Computed values

fluorinated β-Ga2O3(010), with 2.9 terminal F and 8.7 bridging F per nm², band of the antisymmetric Ga-F stretch of F bonded to two Ga (mixed with the skeletal bend at Ga bonded to two F and three O; 4 modes per cell), 1.4 nm² cell | GGA-PBEsol | mean bond distance of the stretching bonds: 1.854 Å
otherwise clean Si(001)-2×1 with one P atom substituted at the nearest equivalent top-layer site that is not bonded to the site, reaction H* + H* → H2(g) (recombinative desorption) at neighbouring atoms of two dimers in one row (Si-H and Si-H), lateral cell area of 2.36 nm² | r2SCAN+rVV10 (remark: this method missed its lab check on barriers; a bare dimer is flat rather than buckled in some state) | activation energy Ea: 2.28 eV | reverse barrier from the adsorbed products: 0.15 eV
the transition state of the gas-phase ligand exchange WF6 + AlCl3 → WClF5 + AlCl2F, singlet path, step 1 of 2 | ωB97X-D3(BJ) | Al-F internuclear distance for the bond formed in going from reactants to products: 1.92 Å | Mayer bond order of the new Al–F bond made by the reaction: 0.43
amorphous oxide of In and Zn in the atomic ratio 5:1, O atom (bonded to 2 In and 1 Zn; 2.61 Å from the defect) at interstitial H (charge -1; as H on metal; nearest metals In at 1.9 Å, In at 1.9 Å, Zn at 2.8 Å, Zn at 2.9 Å and In at 3.1 Å) | HSE06 on r2SCAN geometries (remark: such values missed their lab check; a learned potential made the glass; usually not the lowest form at this charge; includes a lasting rearrangement of the glass) | ¹⁷O quadrupolar coupling constant C_Q: 5.67 MHz
a-CaMgSi₂O₆, reaction Ca-O + H2O → Ca-OH + H-O of one molecule with one Ca-O bond, for one 2.27 Å bond chosen as representative, with 6 O around the Ca under attack and 1 Si plus 2 Ca around the leaving O, at 117° and 135° to the bond | r2SCAN+rVV10 (remark: barely checked against measurements; a learned potential made the glass; other bonds change too; probably about 0.2 eV too low, to judge by coupled cluster on molecules; the search is unsure in glasses with a metal; the attacked bond doesn't fully break) | reaction barrier measured from the free molecule and the empty glass: 1.20 eV
clean Rh(111), C atom (bonded to 3 H and Si; C-Si 1.87 Å; one of 3 alike) of intact adsorbed SiMe4, adsorption density 1.01 nm⁻² | RPBE ΔSCF on r2SCAN+rVV10 geometries (remark: not checked against measurements; the hole is probably overscreened in this small cell; a charge-transfer final state, so the main line may lie higher) | core-level C 1s binding-energy shift (relative to C bonded to 3 H and Si in gaseous SiMe4, after adding the adsorbate-free surface's work function): -0.25 eV
gaseous dichlorodioxochromium (CrO2Cl2), O atom (bonded to Cr; one of 2 alike), single molecule in vacuum | r2SCAN on r2SCAN+rVV10 geometries | O Bader charge (ground state): -0.58 e | final-state Bader charge of O, including the core-hole charge: -0.39 e
gaseous Mg(EtCp)⁺, cation of: (ethylcyclopentadienyl)magnesium | ωB97M-V//ωB97X-D3(BJ) | spin multiplicity of the ground state: 1